Zn3Ru(100) surface (space group I4/mmm, tetragonal), thickness t = 5.6 Å
functional: HSE06 hybrid DFT
theoretical band-gap energy: 0.00 eV

V3Te2 (space group I4/mmm, tetragonal), 2D form, 3 layers thick
functional: r2SCAN+rVV10
theoretical band-gap energy: 0.00 eV

Ga2Mo3VC2(11-20) surface (space group P3m1, trigonal), thickness t = 6.0 Å
functional: HSE06 hybrid DFT
theoretical band-gap energy: 0.00 eV

Al3Pd2IrY3(10-10) surface (space group P-62m, hexagonal), thickness t = 18.1 Å
functional: DFT (PBEsol)
surface energy: 1.46 J m⁻²